{"formula": "dissociation of adsorbed CH3CH2CHC into adsorbed CH3CHCHC and H on Mo(110)", "xc": "optB88-vdW//rev-vdW-DF2", "remark": "the same calculation in rev-vdW-DF2 missed its lab check", "forward barrier E_a,fwd, referenced to the adsorbed reactant [eV]": 0.37}
{"formula": "the reaction CCHCHCCHC* → CHCCHCHC* + C* on Ru(10-11)", "xc": "rev-vdW-DF2", "remark": "this method missed its lab check; the barrier may be too low, as DFT didn't follow the whole path", "forward barrier E_a,fwd, referenced to the adsorbed reactant [eV]": 1.31}
{"formula": "elementary step *PO → *O + *P on the Al-terminated (100) surface of RuAl", "xc": "RPBE//rev-vdW-DF2", "forward barrier E_a,fwd, referenced to the adsorbed reactant [eV]": 0.45}
{"formula": "reaction N2H4* → 2 NH2* on Ir(111) precovered with 1.2 (MeCp) per nm²", "case": "cell cross-section 1.61 nm^2", "xc": "RPBE//rev-vdW-DF2", "forward barrier E_a,fwd, referenced to the adsorbed reactant [eV]": 0.45, "reverse barrier height, E_b,rev, from products at infinite separation on the surface [eV]": 1.31}
{"formula": "ligand detachment step on NiSi2(111) with Si termination (Ni(CH3N(CH3)CH2CHN(CH3)CH3)Cl2* → NiCl2* + CH3N(CH3)CH2CHN(CH3)CH3*)", "xc": "optB88-vdW//rev-vdW-DF2", "remark": "the same calculation in rev-vdW-DF2 missed its lab check; the path may rise further; only an estimate, as no saddle converged", "forward barrier E_a,fwd, referenced to the adsorbed reactant [eV]": 0.01}
{"formula": "the reaction Rh(acac)2* → Rh(acac)* + acac* on Rh(111)", "case": "acac: acetylacetonate", "xc": "rev-vdW-DF2", "remark": "this method missed its lab check; DFT didn't follow the whole path", "forward barrier E_a,fwd, referenced to the adsorbed reactant [eV]": 1.12}
{"formula": "the reaction chain-C6* → CCCCC* + C* on Ni-terminated δ-Ni2Si(100) (axes b < a < c)", "case": "chain-C6: a chain of bare carbon atoms", "xc": "optB88-vdW//rev-vdW-DF2", "remark": "the same calculation in rev-vdW-DF2 missed its lab check; the barrier may be too low, as DFT didn't follow the whole path", "forward barrier E_a,fwd, referenced to the adsorbed reactant [eV]": 1.69}
{"formula": "decomposition of surface-bound C2H4 to 2 surface-bound CH2 fragments on the W(110) facet", "xc": "r2SCAN+rVV10//rev-vdW-DF2", "remark": "the same calculation in rev-vdW-DF2 missed its lab check", "forward barrier E_a,fwd, referenced to the adsorbed reactant [eV]": 0.82, "apparent activation barrier, referenced to the gas-phase reactant [eV]": -1.41}
{"formula": "surface reaction SiClOH_ads → OH_ads + SiCl_ads on tetragonal WSi2(112), Si termination", "xc": "r2SCAN+rVV10//rev-vdW-DF2", "remark": "the same calculation in rev-vdW-DF2 missed its lab check", "forward barrier E_a,fwd, referenced to the adsorbed reactant [eV]": 0.46}
{"formula": "elementary step NH3* → NH2* + H* on β-Mo2N(001) (Mo/N termination)", "xc": "rev-vdW-DF2", "remark": "this method missed its lab check; the program warned about an electronic state", "forward barrier E_a,fwd, referenced to the adsorbed reactant [eV]": 1.12}
{"formula": "acetylacetonate release SiCl3OC(CH3)(CHC(CH3)(O))* → acac* + SiCl3* on mixed Ni/Si-terminated NiSi(111)", "case": "acac: acetylacetonate", "xc": "RPBE//rev-vdW-DF2", "remark": "a lower, chelated state may have been missed; only an estimate, as no saddle converged", "forward barrier E_a,fwd, referenced to the adsorbed reactant [eV]": 1.37}
{"formula": "the reaction SiHI3* → SiI3* + H* on Si-terminated CoSi2(111)", "xc": "rev-vdW-DF2", "remark": "this method missed its lab check; the saddle is mainly another motion than the bond's breaking", "forward barrier E_a,fwd, referenced to the adsorbed reactant [eV]": 0.29, "apparent activation barrier, referenced to the gas-phase reactant [eV]": -0.38}